{"compound": "periclase (magnesium oxide)", "system": "P interstitial (P_{i}), defect charge -1, carrier-phonon scattering not included", "method": "r2SCAN + T-matrix and Boltzmann transport", "remark": "this method missed its lab check on dopants that give free carriers; the defect's scattering is probably a little low", "defect concentration giving Δκ_L/κ_L,0 = −10% at 300 K [per cm³]": 1.1e+19, "defect concentration giving Δκ_L/κ_L,0 = −50% at 300 K [per cm³]": 1.5e+20}
{"compound": "cubic aluminum phosphide", "system": "La atom occupying an Al lattice site (La_{Al}), charge state q = 0", "method": "r2SCAN + T-matrix and Boltzmann transport", "remark": "this method missed its lab check", "defect concentration giving Δκ_L/κ_L,0 = −10% at 300 K [per cm³]": 2.9e+18, "defect concentration giving Δκ_L/κ_L,0 = −50% at 300 K [per cm³]": 4.7e+19}
{"compound": "wurtzite gallium nitride", "space_group": "P63mc, no. 186", "system": "Pt atom occupying a Ga lattice site (Pt_{Ga}), orientation-averaged, defect charge -1, spin moment 2 μ_B, neglecting scattering by free electrons and holes", "method": "PBEsol (partly with r2SCAN force constants) + T-matrix and Boltzmann transport", "remark": "the same calculation in r2SCAN missed its lab check on dopants that give free carriers; the defect's scattering is probably a little low; leaves out scattering by the defect's spin or reorientation", "defect concentration giving Δκ_L/κ_L,0 = −10% at 300 K [per cm³]": 1.1e+18, "defect concentration giving Δκ_L/κ_L,0 = −50% at 300 K [per cm³]": 2.6e+19}
{"compound": "alpha-Al2O3", "space_group": "R-3c", "system": "interstitial Co, charge +1, 2 unpaired electrons, no free-carrier scattering, averaged over directions", "method": "PBEsol (partly with r2SCAN force constants) + T-matrix and Boltzmann transport", "remark": "the same calculation in r2SCAN missed its lab check on dopants that give free carriers; the defect's scattering is probably a little low; leaves out scattering by the defect's spin or reorientation", "defect concentration giving Δκ_L/κ_L,0 = −10% at 300 K [per cm³]": 3.1e+19, "defect concentration giving Δκ_L/κ_L,0 = −50% at 300 K [per cm³]": 5.2e+20}
{"compound": "ZnInGaO4 (indium gallium zinc oxide)", "space_group": "R3m, no. 160", "system": "vanadium atom occupying an In lattice site, orientationally averaged, ordered configuration, +2 charge state, without scattering by free carriers", "method": "HSE06 (partly with r2SCAN force constants) + T-matrix and Boltzmann transport", "remark": "the same calculation in r2SCAN missed its lab check on dopants that give free carriers; the defect's scattering is probably a little low; the change in the bonds probably reaches beyond the atoms calculated; the real, disordered material conducts heat much less well", "defect concentration giving Δκ_L/κ_L,0 = −50% at 300 K [per cm³]": 3.8e+20}